Computed values

With r2SCAN, we obtain for the (101) surface of Sc6Hf2H15 [Imm2] a surface energy of 1.02 J/m2. With PBEsol, we obtain for HfFeP [Pnma] a volume of 13.2 Å³/atom. Calculations on CrHf3N3 [P4/mmm] with r2SCAN yield a volume of 12.0 Å³/atom. With r2SCAN+U+rVV10, we obtain for spinel tricobalt tetroxide a largest atomic moment of 2.44 μB, a magnetisation of 0.00 T and a lead of parallel spins over the best other order of -16.1 meV per magnetic atom. As measured, it has an ordered moment of 3.26 μB (spinel, for Co, 4.2 K, Co2+ on tetrahedral A sites).